First-principles data

Compound & Space group & Functional & Formation enthalpy [eV/atom] \\
\hline
Ca$_7$Mg$_5$Te$_4$O$_{24}$ & No. 146 & DFT-r2SCAN & -2.49 \\
TiFeOsSi & No. 156 & DFT-r2SCAN & -0.58 \\
BiSF & No. 19 & r²SCAN+rVV10 & -1.38 \\
Cs$_2$MnGeCl$_6$ & No. 38 & r²SCAN+rVV10 & -1.80 \\
XeCl$_2$ & No. 139 & r²SCAN+D3 & -0.12 \\
Li$_3$Cu & No. 221 & DFT-r2SCAN & 0.08 \\
Ba$_2$HfO$_4$ & No. 139 & r²SCAN+rVV10 & -3.49 \\
TcP & No. 62 & DFT-r2SCAN & -0.63 \\
RbLiZnSe$_2$ & No. 156 & r²SCAN+rVV10 & -1.19 \\
rock-salt RaSe & Fm-3m & r²SCAN+rVV10 & -2.25 \\
Y$_6$PtBr$_{10}$ & No. 2 & r²SCAN+rVV10 & -1.90 \\
Yb$_2$Y$_2$Sb$_3$ & No. 199 & DFT-r2SCAN & -1.23 \\